Relaxed structures from a DFT study of Si on Hf's site in HfO2 (Pca21)

They can include metastable forms, forms that only their symmetry keeps from distorting, and reference structures, such as a clean host or a free molecule. Many lattices were held, and may come from another functional. Learned potentials proposed many of the starting structures, and made any amorphous part.

A supercell with the defect (31 Hf, 64 O and 1 Si atoms, charge -2), relaxed in r2SCAN:
96
Lattice="10.4922 0 0 0 5.0301 10.1176 5.2461 -10.0602 0" pbc="T T T"
Hf 8.038 -6.191 0.019
Hf 13.305 -6.22 0.015
Hf 5.402 -3.84 0.034
O 6.631 -0.154 1.189
O 4.026 0.217 1.231
O 6.656 -5.215 1.284
O 11.903 -5.213 1.258
O 4.034 -4.861 1.288
O 9.278 -4.83 1.255
O 1.395 -0.216 1.261
O 9.257 0.188 1.267
O 3.36 -2.209 1.74
O 5.929 -7.904 1.816
O 11.186 -7.884 1.824
O 13.81 -7.212 1.836
O 5.94 -2.856 1.846
O 11.185 -2.865 1.823
O 8.563 -2.175 1.795
O 8.57 -7.175 1.875
Hf 5.07 -6.214 2.539
Hf 10.339 -6.178 2.521
Hf 12.954 -3.84 2.526
Hf 10.309 -1.159 2.536
Hf 2.443 1.145 2.524
Hf 7.684 -3.842 2.556
Hf 5.075 -1.121 2.608
Hf 7.658 1.113 2.55
O 6.734 -0.485 3.615
O 3.627 -0.042 3.641
O 6.467 -5.248 3.801
O 11.742 -5.2 3.772
O 3.852 -4.818 3.801
O 9.097 -4.811 3.773
O 1.144 -0.165 3.796
O 9.126 0.26 3.811
O 12.408 -2.854 4.33
O 9.783 -2.155 4.339
O 12.402 -7.871 4.36
O 15.055 -7.167 4.364
O 7.217 -2.964 4.444
O 4.578 -2.182 4.38
O 1.973 2.149 4.367
O 9.924 -6.999 4.474
Hf 10.665 -3.849 5.041
Si 5.548 1.657 5.045
Hf 8.046 -6.192 5.065
Hf 13.308 -6.173 5.064
Hf 5.43 -3.861 5.085
Hf 2.79 -1.151 5.091
Hf 8.016 -1.152 5.058
Hf 10.65 1.169 5.06
O 6.653 -5.252 6.337
O 11.899 -5.204 6.296
O 14.531 -4.87 6.332
O 9.266 -4.813 6.316
O 11.815 -0.222 6.316
O 9.252 0.199 6.323
O 6.7 -0.305 6.416
O 3.861 0.123 6.414
O 5.979 2.227 6.733
O 5.932 -2.895 6.921
O 11.193 -2.87 6.878
O 3.356 -2.248 6.867
O 8.598 -2.192 6.921
O 0.702 2.15 6.89
O 8.577 2.848 6.873
O 3.31 2.883 6.897
Hf 5.063 -1.119 7.542
Hf 10.304 -6.192 7.556
Hf 15.57 -6.226 7.595
Hf 7.683 -3.853 7.588
Hf 12.943 -3.869 7.586
Hf 10.303 -1.173 7.586
Hf 2.459 1.136 7.568
Hf 7.661 1.133 7.559
O 11.7 -5.23 8.818
O 9.093 -4.827 8.837
O 11.72 -0.202 8.849
O 9.075 0.199 8.846
O 6.459 -5.224 8.86
O 14.327 -4.846 8.858
O 6.44 -0.175 8.891
O 3.849 0.212 8.905
O 7.182 -2.874 9.444
O 12.417 -2.868 9.399
O 4.549 -2.165 9.412
O 9.799 -2.136 9.444
O 1.92 2.166 9.419
O 7.142 2.174 9.377
O 4.556 2.868 9.359
O 9.788 2.863 9.412
Hf 5.408 -3.856 10.116
Hf 10.659 -3.862 10.099
Hf 10.674 1.172 10.11
Hf 2.812 3.853 10.112
Hf 8.024 3.851 10.109

A supercell with the defect (31 Hf, 64 O and 1 Si atoms, charge -2), relaxed in HSE06:
96
Lattice="10.4922 0 0 0 5.0301 10.1176 5.2461 -10.0602 0" pbc="T T T"
Hf 5.409 -8.883 0.004
Hf 8.04 -6.196 0.028
Hf 13.306 -6.224 0.023
Hf 5.401 -3.837 0.04
Hf 2.812 -1.183 0.002
O 6.65 -0.139 1.186
O 4.041 0.203 1.236
O 6.67 -5.204 1.288
O 11.917 -5.204 1.261
O 4.048 -4.871 1.294
O 9.294 -4.843 1.256
O 1.408 -0.205 1.262
O 9.273 0.176 1.27
O 3.364 -2.222 1.73
O 5.939 -7.892 1.804
O 11.193 -7.875 1.814
O 13.822 -7.223 1.821
O 11.193 -2.856 1.811
O 5.948 -2.846 1.835
O 8.569 -2.184 1.786
O 8.58 -7.187 1.864
Hf 5.072 -6.218 2.547
Hf 10.341 -6.18 2.528
Hf 12.953 -3.838 2.535
Hf 10.311 -1.164 2.542
Hf 2.444 1.145 2.532
Hf 7.683 -3.837 2.564
Hf 5.074 -1.129 2.617
Hf 7.662 1.116 2.553
O 6.726 -0.474 3.614
O 3.616 -0.057 3.64
O 6.454 -5.239 3.806
O 11.725 -5.183 3.774
O 3.836 -4.831 3.807
O 9.082 -4.819 3.776
O 1.133 -0.151 3.794
O 9.115 0.252 3.815
O 12.393 -7.851 4.34
O 12.397 -2.841 4.318
O 9.772 -2.162 4.327
O 15.047 -7.178 4.353
O 7.204 -2.953 4.431
O 4.57 -2.196 4.366
O 1.967 2.159 4.355
O 9.917 -7 4.464
Hf 10.663 -3.843 5.049
Si 5.545 1.659 5.044
Hf 8.047 -6.197 5.072
Hf 13.308 -6.179 5.076
Hf 5.429 -3.861 5.094
Hf 2.792 -1.157 5.1
Hf 8.008 -1.152 5.059
Hf 10.646 1.169 5.064
O 6.668 -5.24 6.34
O 11.914 -5.189 6.297
O 14.545 -4.886 6.337
O 9.279 -4.826 6.32
O 11.82 -0.215 6.315
O 9.258 0.189 6.325
O 6.711 -0.305 6.431
O 3.857 0.104 6.431
O 5.992 2.244 6.726
O 5.941 -2.888 6.91
O 11.2 -2.859 6.867
O 3.367 -2.267 6.85
O 8.607 -2.204 6.905
O 0.711 2.159 6.877
O 8.586 2.836 6.863
O 3.318 2.871 6.887
Hf 10.303 -6.197 7.564
Hf 15.573 -6.232 7.602
Hf 12.943 -3.865 7.594
Hf 7.685 -3.848 7.595
Hf 10.3 -1.177 7.589
Hf 5.065 -1.124 7.551
Hf 2.459 1.134 7.573
Hf 7.661 1.134 7.566
O 11.686 -5.219 8.819
O 9.079 -4.838 8.842
O 11.706 -0.191 8.85
O 9.061 0.186 8.848
O 6.446 -5.214 8.862
O 14.315 -4.858 8.861
O 6.427 -0.164 8.896
O 3.836 0.202 8.914
O 7.174 -2.863 9.431
O 12.409 -2.857 9.387
O 4.54 -2.176 9.399
O 9.79 -2.148 9.431
O 1.911 2.176 9.407
O 7.135 2.184 9.368
O 4.548 2.858 9.351
O 9.781 2.85 9.401
Hf 10.659 -3.86 10.108
Hf 10.677 1.175 10.116
Hf 8.025 3.846 10.115

A supercell with the defect (31 Hf, 64 O and 1 Si atoms, charge -2), relaxed in PBEsol:
96
Lattice="10.4922 0 0 0 5.0301 10.1176 5.2461 -10.0602 0" pbc="T T T"
Hf 8.041 -6.191 0.017
Hf 13.307 -6.218 0.013
Hf 5.406 -3.841 0.032
O 6.629 -0.16 1.196
O 4.024 0.217 1.234
O 6.654 -5.218 1.289
O 11.901 -5.217 1.264
O 4.032 -4.856 1.291
O 9.276 -4.828 1.263
O 1.393 -0.218 1.265
O 9.257 0.189 1.271
O 3.356 -2.204 1.744
O 5.928 -7.906 1.815
O 11.185 -7.891 1.823
O 13.812 -7.21 1.83
O 5.939 -2.859 1.845
O 11.185 -2.869 1.822
O 8.562 -2.171 1.798
O 8.569 -7.176 1.868
Hf 5.069 -6.213 2.537
Hf 10.337 -6.184 2.524
Hf 12.952 -3.842 2.525
Hf 10.309 -1.161 2.535
Hf 2.444 1.143 2.521
Hf 7.659 1.114 2.549
Hf 7.684 -3.844 2.554
Hf 5.073 -1.121 2.597
O 6.715 -0.461 3.631
O 3.652 -0.015 3.655
O 6.467 -5.246 3.806
O 11.74 -5.204 3.78
O 3.85 -4.82 3.804
O 9.096 -4.812 3.78
O 1.156 -0.172 3.801
O 9.129 0.256 3.814
O 12.408 -2.856 4.329
O 9.783 -2.155 4.339
O 12.406 -7.879 4.356
O 15.055 -7.168 4.36
O 7.213 -2.956 4.436
O 4.571 -2.181 4.37
O 1.969 2.149 4.363
O 9.914 -7.014 4.465
Hf 10.666 -3.851 5.04
Hf 8.048 -6.193 5.064
Hf 13.304 -6.179 5.062
Hf 5.429 -3.861 5.08
Hf 2.795 -1.149 5.083
Hf 8.017 -1.147 5.056
Hf 10.655 1.17 5.058
Si 5.538 1.619 5.066
O 6.651 -5.25 6.341
O 11.897 -5.206 6.302
O 14.529 -4.867 6.335
O 9.264 -4.81 6.321
O 11.819 -0.222 6.32
O 9.255 0.202 6.328
O 6.693 -0.29 6.411
O 3.871 0.132 6.408
O 5.989 2.231 6.758
O 5.934 -2.891 6.915
O 11.193 -2.872 6.877
O 3.359 -2.243 6.861
O 8.595 -2.185 6.918
O 0.707 2.15 6.886
O 8.582 2.849 6.871
O 3.314 2.883 6.894
Hf 5.062 -1.116 7.542
Hf 10.303 -6.187 7.558
Hf 15.57 -6.224 7.592
Hf 7.681 -3.852 7.585
Hf 12.944 -3.868 7.582
Hf 10.303 -1.172 7.584
Hf 2.458 1.135 7.567
Hf 7.664 1.136 7.563
O 11.705 -5.233 8.825
O 9.095 -4.823 8.842
O 6.462 -5.226 8.864
O 14.331 -4.843 8.861
O 6.447 -0.18 8.895
O 11.724 -0.205 8.854
O 3.854 0.214 8.906
O 9.081 0.201 8.853
O 7.182 -2.875 9.441
O 12.419 -2.87 9.398
O 4.549 -2.163 9.406
O 9.8 -2.136 9.44
O 1.921 2.162 9.418
O 7.148 2.168 9.386
O 4.557 2.871 9.363
O 9.79 2.864 9.411
Hf 5.41 -3.856 10.114
Hf 10.662 -3.863 10.097
Hf 10.676 1.169 10.11
Hf 2.813 3.854 10.109
Hf 8.028 3.853 10.108

A supercell with the defect (31 Hf, 64 O and 1 Si atoms, charge -2), relaxed in RPBE:
96
Lattice="10.4922 0 0 0 5.0301 10.1176 5.2461 -10.0602 0" pbc="T T T"
Hf 8.04 -6.188 0.007
Hf 13.306 -6.215 0.004
Hf 5.409 -3.842 0.024
O 6.609 -0.179 1.192
O 4.006 0.234 1.223
O 6.639 -5.232 1.276
O 11.886 -5.232 1.256
O 4.017 -4.843 1.276
O 9.26 -4.816 1.255
O 1.379 -0.233 1.256
O 9.239 0.206 1.261
O 5.912 -7.923 1.838
O 11.168 -7.91 1.842
O 11.171 -2.884 1.845
O 3.345 -2.185 1.764
O 8.552 -2.159 1.811
O 8.551 -7.158 1.891
O 13.792 -7.192 1.856
O 5.926 -2.875 1.866
Hf 5.068 -6.211 2.529
Hf 10.335 -6.188 2.52
Hf 7.686 -3.848 2.546
Hf 12.953 -3.841 2.517
Hf 10.307 -1.156 2.527
Hf 2.446 1.143 2.515
Hf 7.653 1.115 2.549
Hf 5.076 -1.112 2.592
O 6.726 -0.476 3.626
O 3.678 0.017 3.657
O 6.484 -5.261 3.792
O 11.756 -5.222 3.771
O 3.867 -4.805 3.792
O 9.115 -4.804 3.771
O 1.174 -0.188 3.794
O 9.143 0.269 3.803
O 15.071 -7.15 4.383
O 12.429 -2.871 4.352
O 4.589 -2.16 4.395
O 9.8 -2.14 4.359
O 1.982 2.131 4.386
O 7.176 2.158 4.386
O 9.922 -7.022 4.485
O 7.235 -2.975 4.459
Hf 10.67 -3.852 5.033
Hf 8.049 -6.194 5.055
Hf 13.302 -6.178 5.051
Hf 5.43 -3.862 5.07
Hf 2.801 -1.136 5.072
Hf 8.021 -1.149 5.054
Hf 10.66 1.169 5.052
Si 5.536 1.594 5.06
O 6.633 -5.264 6.328
O 11.884 -5.221 6.295
O 9.25 -4.795 6.31
O 14.512 -4.845 6.325
O 11.815 -0.233 6.313
O 9.246 0.215 6.319
O 6.677 -0.291 6.384
O 3.881 0.167 6.379
O 5.96 2.2 6.771
O 5.918 -2.903 6.934
O 11.177 -2.889 6.9
O 3.336 -2.208 6.891
O 8.579 -2.165 6.947
O 0.688 2.134 6.91
O 3.293 2.906 6.919
O 8.561 2.871 6.893
Hf 10.307 -6.186 7.547
Hf 5.063 -1.107 7.527
Hf 7.662 1.136 7.55
Hf 15.568 -6.218 7.584
Hf 7.68 -3.855 7.577
Hf 12.946 -3.866 7.574
Hf 10.307 -1.168 7.581
Hf 2.462 1.139 7.56
O 11.722 -5.247 8.815
O 9.111 -4.809 8.83
O 11.741 -0.218 8.847
O 9.096 0.218 8.843
O 6.478 -5.24 8.854
O 14.346 -4.827 8.851
O 6.462 -0.193 8.879
O 3.869 0.227 8.887
O 12.435 -2.888 9.42
O 4.566 -2.144 9.429
O 1.937 2.145 9.44
O 7.163 2.154 9.401
O 4.572 2.887 9.379
O 9.806 2.883 9.431
O 7.199 -2.893 9.463
O 9.818 -2.116 9.465
Hf 5.41 -3.857 10.108
Hf 10.662 -3.865 10.088
Hf 10.674 1.167 10.105
Hf 2.813 3.858 10.101
Hf 8.028 3.857 10.101
